{"formula": "Hf₂S₂SeTe", "sg": "P3m1", "case": "Te-site Cl, site fraction 1/4", "xc": "SevenNet-0 (machine-learned potential)", "remark": "doubtful: it includes the strain energy of another functional's geometry", "substitutional energy [eV]": -1.31}
{"formula": "cubic SrTaO₃", "case": "neutral Sr on the Ta site, 40-atom host supercell", "xc": "r2SCAN", "remark": "doubtful", "DOS within ~0.4 eV of EF [states/eV per atom]": 0.210}
{"formula": "TiPdSi2", "sg": "Pmn21", "case": "(010) surface, 5.7 Å film", "xc": "r2SCAN", "remark": "doubtful: it includes the strain energy of another functional's geometry", "surface energy [J/m²]": 0.78}
{"formula": "LiAgCl₂ (110) surface", "sg": "P4/mmm", "case": "5.3-Å-thick slab", "xc": "MS2", "CBM depth below vacuum [eV]": 3.40}
{"formula": "Au (111) surface", "case": "11.8-Å-thick slab", "experimental value": "Au (Fm-3m): mean surface energy = 1.41 J/m² (at melting point, in vacuum, zero creep)", "xc": "r2SCAN", "surface energy [J/m²]": 0.89}
{"formula": "PtNiAl2", "sg": "Pmmm", "case": "(110) surface, 6.4 Å film", "xc": "PBEsol", "remark": "doubtful: it includes the strain energy of another functional's geometry", "surface energy [J/m²]": 1.69}
{"formula": "WMoS₄", "sg": "P6̄m2", "case": "neutral W interstitial, pure-element reservoirs, 24-atom supercell", "xc": "PET-MAD-S 1.6+D3(BJ) (machine-learned potential)", "E_f [eV]": 1.70}
{"formula": "Li2AgCd", "case": "(110) film, about 9 Å thick, with Au for the outermost Ag", "xc": "PBEsol", "average nearest-neighbor distance ⟨dNN⟩ [Å]": 2.717, "z_max − z_min of the atomic positions [Å]": 7.396, "distance from a substituted site to the nearest host atom in the film [Å]": 2.652}
{"formula": "TiTaGe₂Si₂ (100) surface", "sg": "C2", "case": "8.5-Å-thick slab", "xc": "r2SCAN", "remark": "doubtful: it includes the strain energy of another functional's geometry", "surface energy [J/m²]": 1.75}
{"formula": "Al4SbPAs2", "sg": "Pm", "case": "neutral As-on-P antisite, 32-atom cell, from the pure elements", "xc": "SevenNet-l3i5+D3(BJ) (machine-learned potential)", "E_f [eV]": 0.25}
{"formula": "NbWS₃Se", "sg": "P3m1", "case": "Nb-site Cr, site fraction 1/4", "xc": "PBE+D3(BJ)", "lattice parameter a [Å]": 3.225, "unit cell dimension c [Å]": 12.21, "average distance from the dopant site to its 6 nearest neighbors [Å]": 2.411, "volume change per atom [%]": -1.679}
{"formula": "SnGeO₄", "sg": "Cmmm", "xc": "r2SCAN", "bulk modulus K [GPa]": 230}